First-principles data

An O atom (bonded to 1 In, 1 Ga and 1 Zn; 3.84 Å from the defect) at interstitial H (charge -1; as H on metal; nearest metals In at 1.8 Å, Zn at 2.0 Å, Zn at 2.4 Å, Zn at 2.5 Å and In at 3.2 Å) in amorphous InGaZnO4 with a low mass density of 5.24 g cm⁻³ was studied in LAK on r2SCAN geometries (remark: such values missed their lab check; a learned potential made the glass; usually not the lowest form at this charge), where its quadrupole coupling C_Q of ¹⁷O equals 4.46 MHz.

the reaction COOH* → CO* + OH* on Mo(321) was studied in optB88-vdW//rev-vdW-DF2 (remark: the same calculation in rev-vdW-DF2 missed its lab check), where its activation barrier from the adsorbed reactant equals 0.47 eV.

SiH2Cl2* dissociation to SiHCl2* and H* on the Ni/Si-terminated NiSi(111) surface with 2.6 preadsorbed Si atoms per nm² (in-plane cell area 1.16 nm²) was studied in rev-vdW-DF2, where its Si-H distance in the transition state (breaking bond) equals 1.65 Å, its magnitude of the transition state's imaginary frequency (rigid slab) equals 56 cm-1, its net Bader charge on the adsorbate in the transition state equals -0.09 e and its zero-point correction to the forward barrier equals -0.03 eV.

A free-standing 0.64 nm diameter [100] nanowire of Rh (Fm-3m) (9 atoms per repeat) was studied in PBEsol on rescaled r2SCAN geometries (remark: this method missed its lab check on elements' work functions), where its work function equals 4.60 eV.

Within RPBE, Si_Ru–V_Ru defect complex in orthorhombic Ru2Si (Pnma, orthorhombic) (remark: the same calculation in r2SCAN missed its lab check on diffusion in compounds; a lower path may exist) is found to have a migration barrier (along a) of 1.38 eV, an activation energy of diffusion, formation plus migration (along a, stoichiometric crystal at 300 °C) of 3.52 eV, a migration barrier (along b) of 1.19 eV, an activation energy of diffusion, formation plus migration (along b, stoichiometric crystal at 300 °C) of 3.32 eV, a migration barrier counted from the lowest metastable state on its path (along b) of 0.99 eV and a migration barrier (along c) of 1.38 eV.

The reaction Si-O + HF → Si-F + H-O of one molecule with one Si-O bond in amorphous-phase Zn2SiO4 (one site chosen for a low-lying TS, bond length 1.64 Å, attacked Si neighbors: 4 O, leaving O neighbors: 1 Si + 2 Zn, angles to the bond: 108°, 125°) was studied in transition-state theory on r2SCAN+rVV10 (remark: not checked against measurements; a learned potential made the glass; other bonds change too; the search is unsure in glasses with a metal; the molecule is no longer intact at the start; rough, as the saddle's unstable mode wasn't resolved; a higher saddle may lie on the way; no tunnelling or back reaction), where its log10 of the rate constant in s⁻¹ (once the molecule is beside the bond, 400 °C) equals 8.2 and its log10 of the rate constant in s⁻¹ (once the molecule is beside the bond, 900 °C) equals 10.3.

A sulfur-on-fluorine substitution in rutile magnesium fluoride (each chemical potential set to the energy per atom of the pure element) was studied in r2SCAN with HSE06 band edges (remark: not checked against measurements), where its formation energy with Fermi level in mid gap equals 7.32 eV and its most stable charge with Fermi level in mid gap equals 0.00 e.

Within TASK, a stack of amorphous SiO2 on monolayer MoS2 (interface 2) (remark: one small model of the interface; the same calculation in HSE06 missed its lab check) is found to have a valence band offset (VBM of monolayer MoS2 less that of amorphous SiO2) of 2.40 eV and a conduction band offset (CBM of amorphous SiO2 less that of monolayer MoS2) of 4.34 eV.

Within ωB97M-V without VV10//ωB97X-D3(BJ), gaseous Mg(allyl)2 (name: bis(allyl)magnesium) is found to have a dipole moment of 0.63 D.

Cd on Si's site in alpha-quartz SiO2 (P3221) (in its lowest form at each charge) was studied in HSE06 (remark: the supercell may bias an open shell's anisotropy; it may have changed its form; not checked against measurements), where its transition level above the valence band top at +2% biaxial strain in the (001) plane (-1/-2) equals 3.178 eV.

a C dangling bond with three Si neighbors and an added F atom near the 4H-SiC(0001)/Al2O3 interface (C-face (000-1) 4H-SiC under study at interface 2 with Al2O3, defect depth 1.0 Å in the 4H-SiC) was studied in HSE06 (remark: one site in one model; the site was built around H, so may be tight; a lower structure may be missing; not checked against measurements), where its passivation reaction energy (negative if exothermic) exchanging atoms with F2 molecules (Fermi level at mid-gap of 4H-SiC) equals -4.27 eV and its passivation reaction energy (negative if exothermic) from HF, releasing 1/2 H2 (Fermi level at mid-gap of 4H-SiC) equals -1.36 eV.

Bis(ethylcyclopentadienyl)ruthenium adsorbed on a full inhibitor layer of aniline (bound by aniline + OH* → C6H6N* + H2O; 3.9 per nm²), less one molecule per cell, on amorphous Ta2O5 with 4.7 OH/nm² (A = 1.27 nm² per cell) was studied in transition-state theory on ωB97M-V//r2SCAN+rVV10 (remark: not checked against measurements; crowded by its periodic images; one patch of a glass that a learned potential made; the slab has a lower form; with estimated vibrations), where its Arrhenius activation energy of molecular desorption (250 °C) equals 0.72 eV, its log10 of the rate constant of molecular desorption in s⁻¹ (150 °C) equals 9.6, its log10 of the rate constant of molecular desorption in s⁻¹ (250 °C) equals 11.3 and its log10 of the rate constant of molecular desorption in s⁻¹ (350 °C) equals 12.4.